Calculated properties

When NaLiBa₆N₂ (sodium lithium barium nitride) (space group P-6m2) is calculated with WC, the average DOS within approximately ±0.4 eV of the Fermi level is 0.663 states/eV per atom.